a bilayer of ZrSSe (S-Zr-Se from the bottom) in AbC BcA stacking (sites lettered from the bottom, anions in capitals) was studied in rev-vdW-DF2 (remark: not checked against measurements; sensitive to the choice of valence shells), where its energy relative to AbC AbC stacking equals 31.83 meV per unit cell and its interlayer spacing between the facing atomic planes equals 3.110 Å.
Within HSE, interstitial O near the interface of Al2O3 on GaN(0001) (2.2 Å into the GaN from interface 1, the Ga face, (0001), of GaN against Al2O3, bonded to 4 Ga at charge +2, bonded to 3 Ga at charge -2) (remark: one site in one model) is found to have a net spin moment (charge state -2) of 0.00 μB, a length of the O atom's shortest bond, to Ga (charge state -2) of 1.875 Å and an intrinsic atomic orbital (IAO) charge of the O atom (charge state -2) of -0.84 e.
an Nb atom inserted into amorphous Ta<sub>39</sub>Al<sub>14</sub>N<sub>47</sub> (relaxed from the largest voids, site-averaged) was studied in r²SCAN (remark: a learned potential made the glass), where its Bader charge of Nb (at rest) equals 1.44 e, its Bader volume of Nb (at rest) equals 13.2 Å³, its magnetic moment of Nb (at rest) equals 0 μB and its distance from Nb to its nearest atom (at rest) equals 2.08 Å.
Within DD-PBE0 on HSE06 geometries, the S-Si pair (S<sub>O</sub>–Si<sub>Hf</sub>) in baddeleyite-type hafnium oxide (charge +1, spin 1/2, on the O site with 4 Hf at a mean 2.20 Å, about C1 symmetry, nucleus: O with 3 Hf at 2.04 to 2.18 Å, 2.74 Å from the atom with the most spin) (remark: this charge is never the stable one) is found to have an isotropic ¹⁷O hyperfine coupling a of -5.00 MHz, an axial ¹⁷O hyperfine coupling b (A∥ = a + 2b) of -1.86 MHz, a quadrupole coupling eQVzz/h of ¹⁷O of 1.03 MHz and a net spin on the atom (in its Voronoi cell) of 0.011 electrons.